Computed values

LDA+U gives Pd3CuO (Pm-3m) an electronic density of states near the Fermi level (within about 0.4 eV) of 0.530 states/eV per atom.
PET-OMat-S (machine-learned potential) predicts that BaTiNiAs₂ (I4̄m2, no. 119) (remark: without LO-TO splitting) has a highest optical phonon frequency at Γ of 296 1/cm.
DFT (PBEsol) gives Nb₃C (Pmmn, no. 59) a calculated electronic band gap of 0.00 eV.
DD-RSH-CAM gives a N dopant on an O site (4-fold site) in Ba₂LaSbO₆ (C2/m, no. 12) (1/24 substitution) a calculated energy separation between the highest filled and lowest empty states of 3.993 eV, a cell spin magnetic moment of 1 μ_B and a maximum local spin moment of 0.743 μ_B.